Computed values

crystal	system	method	longest O-H bond length within the adsorbate [Å]	O-O bond length within the adsorbate [Å]
H2O2 on N(CH3)2-precovered Mo(110) (4.5 N(CH3)2/nm²)	1.12 nm² cell	rev-vdW-DF2	1.00	1.47